Simulation summary

first-order saddle point on the gas-phase protolysis pathway from BI(CH₃)₂ + HI to BI₂CH₃ + CH₄, on the singlet potential energy surface | ωB97X-D3(BJ) | H-C distance (forming bond): 1.46 Å | Mayer bond order of the incipient H···C bond: 0.28
transition state of the gas-phase protolysis Cu(P(CH3)3)Cp + HI → Cu(P(CH3)3)I + CpH, on the singlet potential energy surface | ωB97X-D3(BJ) | H-C distance (forming bond): 1.87 Å | Mayer bond order of the incipient H···C bond: 0.14
the reactant complex of the gas-phase protolysis Si(CH3)2(N(CH3)2)(OCH3) + CH3OH → Si(CH3)(N(CH3)2)(OCH3)2 + CH4, singlet | ωB97X-D3(BJ) | r(H–C) for the bond made in the reaction: 3.00 Å | MBO(H–C) for the bond formed during the reaction: 0.00
transition state of the gas-phase protolysis AlH(CH3CH(CH3)O)(CH3) + H2 → AlH2(CH3CH(CH3)O) + CH4, on the singlet potential energy surface | ωB97X-D3(BJ) | H-C distance (forming bond): 1.48 Å | Mayer bond order of the incipient H···C bond: 0.30
transition state of the gas-phase protolysis Pt(CH3)2CpI + HI → Pt(CH3)CpI2 + CH4, elementary reaction 1 of 2 in the spin-singlet route | ωB97X-D3(BJ) | r(H–C) for the bond made in the reaction: 1.37 Å | MBO(H–C) for the bond formed during the reaction: 0.40
first-order saddle point on the gas-phase protolysis pathway from Sn(CH₃)F₃ + HF to SnF₄ + CH₄, on the singlet potential energy surface | ωB97X-D3(BJ) | H-C distance (forming bond): 1.35 Å | Mayer bond order of the incipient H···C bond: 0.46